Randomly distributed Mo_Cu substitutional defects in Cu [Fm3̄m] (5.8 per 100 host sites, ferromagnetic initial configuration) was studied in LDA on PBEsol geometries (remark: relaxed without spin), where its mean absolute value of the on-site magnetic moments m_i equals 0.00 μ_B and its maximum magnitude of the on-site magnetic moment equals 0.00 μ_B.